formula & case & theory & remark & number of free holes per dopant \\
\hline
As-doped ZnTe (F-43m, 2.8×10²⁰ cm⁻³, 1.56% of Te sites substituted) & periodic array of neutral dopants, at the undoped r2SCAN+rVV10 lattice, no spin-orbit coupling & DFT-r2SCAN & not checked against measurements & 1 \\
2H-stacked MoS2 (P63/mmc) in which nitrogen substitutes for 2.08% of the sulfur atoms (impurity density 7.7×10²⁰ cm⁻³) & bulk layered crystal, periodic array of neutral dopants, at the undoped r2SCAN+rVV10 lattice, no spin-orbit coupling & TASK on r²SCAN+rVV10 geometries & not checked against measurements; one dopant per cell can't show mixed charge states & 1 \\